{"formula": "ZrO2(-111) (monoclinic, hydroxylated, bridging OH at 4.5 nm⁻²)", "case": "surface Zr atom (bonded to 7 O, and to F of the adsorbate; 1.6 Å below the adsorbate-free surface's top heavy atom) beside intact adsorbed WF6, θ = 0.75 nm⁻²", "xc": "PBEsol ΔSCF on r²SCAN+rVV10 geometries", "remark": "its lab check passed, but had no case like this; a bond of the surface opens; less sure for a transition metal in a compound", "Zr 3d5/2 BE shift from the substrate signal [eV]": 0.43}